* WHfSe4 [Pmn21, orthorhombic]: rev-vdW-DF2 E_f -0.75 eV/atom
* Zn2SSe [P3m1, trigonal]: MS2 (remark: doubtful: it includes the strain energy of another functional's geometry) E_f -0.70 eV/atom
* LaAlTe3 [I-4m2, tetragonal]: GGA-PBEsol E_f -0.82 eV/atom
* CoCu2Al3 [P4/mmm, tetragonal]: PET-OMat-S (machine-learned potential) E_f -0.34 eV/atom